DFT results

rutile GeO2:F (P42/mnm) with F_O on 2.08% of O sites, 1.5×10²¹ cm⁻³, periodic array of neutral dopants, at the undoped r2SCAN lattice, no spin-orbit coupling; r2SCAN (remark: the same calculation in HSE06 missed its lab check); optical effective mass along c (undoped host with as many electrons in rigid bands): 0.430 m_e; optical effective mass perpendicular to c (undoped host with as many electrons in rigid bands): 0.530 m_e